Cu4SnGeTe6 (Cm), +1% uniaxial strain along [010], other dimensions held / LDA / density of states within about 0.4 eV of the Fermi level: 0.242 states/eV per atom
GeSi8C (R3m) / GFN1-xTB (tight binding) / calculated band gap: 0.2 eV
CdReSr2O6 (Fm-3m) / r²SCAN / density: 6.855 g/cm³ / mean distance to the nearest neighbour: 2.132 Å / lattice constant a: 8.204 Å / mean distance from the Re site to its 6 nearest neighbours: 1.901 Å
CmO2 (Fm-3m) / GGA-PBEsol / volume: 13 Å³ per atom
MgCd4Sr (P4/mmm) / MACE-MPA-0 (machine-learned potential) / formation energy: -0.2 eV per atom
InCrTe4 (P2/m) / r²SCAN / net magnetic moment: 0.0 μB per atom
Zn3Ni4 (I4/mmm) / BEEF-vdW / density of states within about 0.2 eV of the Fermi level: 0.913 states/eV per atom
ZnRb2H4 (I4/mmm) / HSE06 / calculated band gap: 2.5 eV
AuCuPd6 (P2/m), lattice parameters set to Ni6CuAu values / N12 / density of states within about 0.2 eV of the Fermi level: 1.109 states/eV per atom
NaCsGeF6 (P312) / MN15-L / hole mass (harmonic mean over directions): 3.203 m_e
AlCuNiSc (P-3m1) / r²SCAN / volume: 15 Å³ per atom
AlTa2C MAX phase (P63/mmc), pressure: 15 GPa / GGA-PBEsol / density of states within about 0.2 eV of the Fermi level: 0.307 states/eV per atom